Simulation summary

gaseous IrF2(NH2), name: amidodifluoroiridium by CCSD(T)//ωB97X-D3(BJ) (remark: not checked against measurements) => vertical ionisation energy (VIE) 9.13 eV, first adiabatic ionization energy 9.03 eV, vertical electron affinity (VEA) 0.90 eV, EA_ad 2.03 eV, vertical electron detachment energy of the anion 2.66 eV
the gas-phase ligand exchange SnCl2 + Zn(C2H5)2 → Sn(C2H5)Cl + Zn(C2H5)Cl by ωB97M-V//ωB97X-D3(BJ) (remark: not checked against measurements) => H(products) − H(reactants) at 298 K -9.4 kJ/mol, ΔG of reaction at 100 °C and 1 bar -11.0 kJ/mol, ΔG of reaction at 200 °C and 1 bar -11.5 kJ/mol, ΔG of reaction at 300 °C and 1 bar -12.0 kJ/mol, ΔG of reaction at 400 °C and 1 bar -12.6 kJ/mol
4H-SiC (space group P6₃mc, #186), oxygen–boron defect pair (Oᵢ–B_{C}), 4H polytype, charge +2, spin 1/2, on the quasi-cubic site of C, about Cs symmetry, nucleus: Si with 3 C at 1.84 to 1.86 Å and 1 B at 1.96 Å, 1.96 Å from the atom with the most spin, mean of 2 alike by r²SCAN on HSE06 geometries => ∫(ρ↑ − ρ↓) dV over the atom's Voronoi cell 0.080 electrons
clean W(110) surface, reaction TaCl5 → TaCl4* + Cl* at a full inhibitor layer of (dimethylamino)trimethylsilane (bound by SiMe3(NMe2) → SiC5H14N* + ½ H2; 2.0 per nm²), less one molecule per cell,, supercell area 1.48 nm², p_gas = 10 Pa by transition-state theory on optB88-vdW//r²SCAN+rVV10 (remark: not checked against measurements; with estimated vibrations) => activation energy for reaction out of the adsorbed state from the Arrhenius equation at 400 °C 0.87 eV, log k (base 10, k in s⁻¹) for the surface reaction from the adsorbed state at 400 °C 6.7, decadic logarithm of the reverse reaction rate constant, k in s⁻¹, at 400 °C 4.5, log10 of the forward rate per site in s⁻¹ at 400 °C, ignoring the reverse reaction 4.0